{"formula": "Bi3SbO2S4", "sg": "#8", "xc": "DFT-LDA", "electron effective mass [electron masses]": 0.39}